Calculated properties

DFT (r2SCAN) gives AgCu8In6Pd5Sn4 (space group Pm) an average distance from Ag to its 10 nearest neighbors of 2.860 angstrom and an average distance from Pd to its 10 nearest neighbors of 2.818 angstrom.

DFT (PBEsol) predicts that intermetallic Ag5Au3Al6 (space group Amm2) has an average distance from Ag to its 10 nearest neighbors of 2.792 angstrom.